DFT results

Task: estimate the DFT (LDA) result for the (100) surface of theta-Al2O3 in C2/m (22.7 Å film).
Answer: surface energy per unit area 0.9 J m-2
Experimentally, Al2O3 (phase not stated) has a mean surface energy of 0.905 J/m² (polycrystal).